Within LDA, RuPbO4 in Cmmm, #65 is found to have a calculated band-gap energy of 0.0 eV.